DFT results

formula  symmetry  system  theory  remark  result  lab value
tetragonal platinous sulfide  -  under +2.25% shear between [110] and [001]  revPBE0  -  computed smallest direct gap 2.521 eV  PtS (tetragonal, B17, P42/mmc): band gap = 0.64 eV (polycrystal, thermal gap, p-type)
tetragonal ZrCo2Sb2  I4/mmm, #139  -  HSE12  doubtful: it relaxed to a cell whose proportions differ from the given one's by over 8%  computed band gap 0.00 eV  -